L12 Fe3Ga by HSE → magnetic moment 2.0 Bohr magnetons per atom
Cd3Hg2Se4Te [Cm, monoclinic] by vdW-DF3-opt1 (remark: doubtful: it includes the strain energy of another functional's geometry) → ΔEf -0.4 eV/atom